First-principles data

Within LC-ωPBE-D3(BJ)/SMD//B3LYP-D4, the aqueous cleavage of the Sn-O bond of Sn(OH)3-OSi(OH)3 (a cluster model of a silicate of Sn) by HF (3 further explicit waters, etchant at 1 mol/L, a path on which the metal first binds the new group) (remark: this method missed its lab check; the change with temperature is unreliable; the metal has fewer neighbors than in many solids, so may react far more easily than its film; the metal may hold too few waters; ωB97M-V's barriers on metals are below measured ones; forms with a further bridge, which can be much lower, were left out) is found to have a log10 of the Eyring rate per bond in s⁻¹ (80 °C, 1 mol/L of etchant) of 5.7.
Within DFT (PBEsol), aluminum- and gadolinium-doped Pca2_1 HfO2 with the two dopants on 3.12% and 3.12% of the cation sites respectively and 1.56% of the O sites vacant for charge compensation (stress-free, one quasi-random Hf30AlGdO63 cell, uniform polarization reversal with the polar and spacer layers swapping roles) (remark: the same calculation in r2SCAN+rVV10 missed its lab check; another path to the same state is lower; real films switch at far lower fields) is found to have an intrinsic coercive field from the path's steepest slope (forward) of 14.9 MV/cm and an intrinsic coercive field from the path's steepest slope (backward) of 11.4 MV/cm.
AlCl* → Al* + Cl* on Ir(111) was studied in rev-vdW-DF2 (remark: this method missed its lab check), where its activation barrier from the adsorbed reactant equals 1.25 eV and its energy of the transition state relative to the gas-phase reactant equals -2.31 eV.
the reaction MoBr4(g) + 4/3 NH3(g) → Mo(s) + 2/3 N2(g) + 4 HBr(g) was studied in ωB97M-V with measured sublimation enthalpies (remark: this method missed its lab check), where its reaction enthalpy at 298 K equals 0.45 eV.
Within RPBE, tungsten silicide (space group I4/mmm, #139) (C11b structure, in uniaxial strain normal to (110), lateral lattice held) (remark: not checked against measurements; in r2SCAN an instability sets in before the peak) is found to have an ideal strength in uniaxial strain (first peak of the true stress) of 38.8 GPa and an engineering tensile strain at the peak stress of 21 %.
the oxidation of the Si-Si bond in the silicon cluster model Si(OH)3-SiH3 by H2O2 in aqueous solution (2 further explicit waters, etchant at 1 mol/L, multistep oxidation) was studied in ωB97M-V/C-PCM//B3LYP-D4 (remark: this method missed its lab check), where its Gibbs energy barrier at 25 °C (largest rise from the reactants or any minimum reached first) equals 91.8 kJ/mol and its log10 of the Eyring rate per bond in s⁻¹ (25 °C, 1 mol/L of etchant) equals -3.3.
An O atom (bonded to 1 In and 2 Zn; to 1 In and 4 Zn without the defect; 2.96 Å from the defect) at an O vacancy (charge +2; the missing O was bonded to 2 In, 1 Ga and 1 Zn; nearest metals In at 2.1 Å, In at 2.3 Å, Ga at 2.4 Å, Zn at 2.9 Å and Ga at 3.3 Å) in non-crystalline In–Ga–Zn oxide with [In]:[Ga]:[Zn] = 3:1:2 was studied in LAK on r2SCAN geometries (remark: such values missed their lab check; a learned potential made the glass; includes a lasting rearrangement of the glass), where its quadrupole coupling C_Q of ¹⁷O equals 2.67 MHz.
wolfram (space group Im-3m, #229) (under a constant hydrostatic tension of 2 GPa, in tension along [111], other stresses relaxed, stress and strain counted from the hydrostatic state) was studied in r2SCAN meta-GGA, where its strain enthalpy (at 1% tensile strain) equals 1.9 meV/atom, its strain enthalpy (at 2.5% tensile strain) equals 11.4 meV/atom, its strain enthalpy (at 5% tensile strain) equals 41.2 meV/atom, its strain enthalpy (at 7.5% tensile strain) equals 85.9 meV/atom, its strain enthalpy (at 10% tensile strain) equals 141.4 meV/atom and its strain enthalpy (at 12.5% tensile strain) equals 205.0 meV/atom.
scission of C2H5* into CH3CH* and H* on the (100) face of the δ phase of Ni2Si terminated by Ni (axes b < a < c) was studied in rev-vdW-DF2 (remark: not checked against measurements), where its reaction energy (each species adsorbed separately) equals 0.37 eV.
Within ωB97M-V/SMD//B3LYP-D4, the fifth transition state in the aqueous cleavage of the Si-O bond of Si(OH)3-OAl(OH)3⁻ (a cluster model of a silicate of Al) by HF with H3O⁺ (3 further explicit waters, etchant at 1 mol/L, its parts already together, associative path; at this point: Si-O breaks) is found to have a Si-O Wiberg bond order (bond to the leaving group) of 0.23, an intrinsic atomic orbital charge on the central Si of 1.94 e and an intrinsic atomic orbital charge on the leaving O of -0.93 e.
the RhCl3 + N2H4 → Rh(NH2NH)Cl2 + HCl protolysis transition state in the gas phase (singlet path) was studied in ωB97X-D3(BJ), where its Rh-Cl distance (breaking bond) equals 2.48 Å, its Rh-Cl Mayer bond order (breaking bond) equals 0.48, its H-N distance (breaking bond) equals 1.42 Å, its H-N Mayer bond order (breaking bond) equals 0.25, its Rh-N distance (forming bond) equals 1.95 Å and its Rh-N Mayer bond order (forming bond) equals 1.40.
the Mn–Kr pair (neutral atoms, isolated) (lowest electronic state found, relative to the separate atoms) was studied in scalar-relativistic Hartree-Fock (remark: not checked against measurements), where its interaction energy (3.25 Å apart) equals 0.314 eV, its interaction energy (3.5 Å apart) equals 0.192 eV and its interaction energy (3.75 Å apart) equals 0.116 eV.
interstitial H near the interface of HfO2/SiO2 on Si(001) (0.7 Å into the Si from interface 1, the upper (001) face of Si against SiO2, bonded to 2 Si at charge +1, bonded to 1 Si at charge -1) was studied in HSE06 hybrid DFT (remark: one site in one model; a metastable level; this method missed its lab check), where its transition level above valence band of Si (+1/0) equals 0.92 eV, its transition level below conduction band of Si (+1/0) equals 0.20 eV, its transition level above valence band of amorphous SiO2 (+1/0) equals 4.88 eV, its transition level below conduction band of amorphous SiO2 (+1/0) equals 2.59 eV, its transition level above valence band of amorphous HfO2 (+1/0) equals 4.12 eV and its transition level below conduction band of amorphous HfO2 (+1/0) equals 1.43 eV.
Within LAK + Boltzmann transport with a constant mean free path, Ba3 Cd2 Sb4 (space group C2/m, #12) (r2SCAN structure, axes b < c < a) (remark: the same calculation in r2SCAN missed its lab check; without dispersion, so weakly bound layers or chains may lie too far apart; its Fermi surface is small, so slight doping could change this greatly; so anisotropic that a polycrystal's value can lie far from the mean) is found to have an ordinary weak-field Hall coefficient at 295 K (negative if electron-like) (averaged over directions) of 108 ×10⁻¹⁰ m³/C.
Within one-shot HSE06 on r2SCAN+rVV10 orbitals and geometries, a free-standing (001)-cut membrane of rutile-structured TiO2 (P42/mnm) comprising 5 cationic layers (bare) (remark: not checked against measurements; one-shot gaps come out too wide in this compound; the k-mesh can miss a band edge) is found to have an electron affinity (mean of both faces) of 2.99 eV and a computed band gap (counting any surface states) of 3.85 eV.
Within rev-vdW-DF2, AlCl4 on Al-terminated Al3Ti(110) (remark: some starts fell apart, so it may be short-lived) is found to have a net Bader charge on the adsorbate of -2.08 e, a work function change on adsorption (one adsorbate per 1.4 nm²) of 0.50 eV and a highest harmonic wavenumber of the adsorbate of 290 cm-1.
Within HSE06 hybrid DFT, a Sb atom occupying a Ti lattice site in cubic strontium titanium trioxide (with the pure elements as reservoirs) (remark: a hybrid suits this metal reservoir poorly; not checked against measurements) is found to have a formation energy with Fermi level in mid gap of 4.86 eV, a most stable charge with Fermi level in mid gap of 1 e and a formation energy with Fermi level at valence band top (charge +1) of 3.20 eV.
Within r2SCAN meta-GGA, the 11 O atoms (those within 4 Å of the defect) at an O vacancy (charge 0; the missing O was bonded to 2 In and 1 Ga; nearest metals Ga at 1.6 Å, In at 1.7 Å, In at 2.5 Å, In at 3.5 Å and In at 3.5 Å) in InGaZnO4 quenched into the amorphous state at 270 K ps⁻¹ (remark: not checked against measurements; a learned potential made the glass) is found to have a mean initial-state O 1s binding-energy shift (relative to the same atoms without the defect) of 0.02 eV.
yttrium hexaboride (space group Pm-3m, #221) (r2SCAN structure) was studied in LAK + Boltzmann transport with a constant mean free path (remark: not checked against measurements), where its transverse orbital magnetoresistance Δρ/ρ (averaged over three axes, with field times mean free path at 100 T nm) equals 0.97 %, its transverse orbital magnetoresistance Δρ/ρ (averaged over three axes, with field times mean free path at 1000 T nm) equals 14 %, its longitudinal orbital magnetoresistance Δρ/ρ (averaged over three axes, with field times mean free path at 100 T nm) equals 1.1 % and its longitudinal orbital magnetoresistance Δρ/ρ (averaged over three axes, with field times mean free path at 1000 T nm) equals 14 %.
Ge on Al's site in CuAu-ordered GaAlAs2 (space group P-4m2) (an ordered alloy) was studied in DD-RSH-CAM (remark: a lower state may be missing; a further charge may be stable; this method missed its lab check), where its highest stable charge equals 1 e.
Within r2SCAN-D4//ωB97X-D3(BJ), the InBr2 + H⁻ channel of DEA to gaseous InHBr2 (remark: not checked against measurements) is found to have a thermochemical threshold energy at 0 K of 1.98 eV.
a freestanding (111)-oriented nonpolar Pbcn ZrO2 thin film with a thickness of 5 cation layers (indexed on a 5.0 × 5.6 × 5.2 Å cell, bare) was studied in r2SCAN+rVV10 (remark: not checked against measurements; the Pbcn crystal isn't quite a minimum; it may have no barrier to the lower form; only metastable), where its surface stress along the cell's 7.22 Å edge (positive if tensile) equals 2.13 N/m, its surface stress perpendicular to the cell's 7.22 Å edge (positive if tensile) equals 1.67 N/m and its magnitude of the shear surface stress along the cell's 7.22 Å edge equals 0.34 N/m.
Within r2SCAN+rVV10, a 2-atom Cu cluster on hydroxylated monoclinic HfO2(-111), with 2.3 terminal OH and 2.3 bridging OH per nm² (lowest flat-lying form) is found to have a shortest Cu-Cu distance within the cluster of 2.27 Å, a shortest distance to a surface O atom of 2.01 Å, a net Bader charge on the cluster of 0.15 e, a net Hirshfeld spin moment on the cluster of 0.0 μB and an adhesion energy against the free cluster frozen in this shape (positive if bound) of 2.79 eV.
The reaction N-H* + HfCl4 → N-HfCl3* + HCl at a full inhibitor layer of butyltrihydroxysilane (bound by Si(nBu)(OH)3 + NH2* → SiC4H11O3* + NH3; 3.4 per nm²) on a-Si3N4 with 4.3 NH2/nm² and 4.3 NH/nm² (1.16 nm² cell, gas at 10 Pa) was studied in transition-state theory on rev-vdW-DF2//r2SCAN+rVV10 (remark: not checked against measurements; an unconfirmed saddle; its edge-sharing tetrahedra may be unusually reactive; one patch of a glass that a learned potential made; the separated products may be too high; the slab has a lower form; with estimated vibrations), where its log10 of the net rate per site in s⁻¹, ignoring competing reactions (150 °C) equals -20.1, its log10 of the net rate per site in s⁻¹, ignoring competing reactions (250 °C) equals -16.6 and its log10 of the net rate per site in s⁻¹, ignoring competing reactions (350 °C) equals -14.2.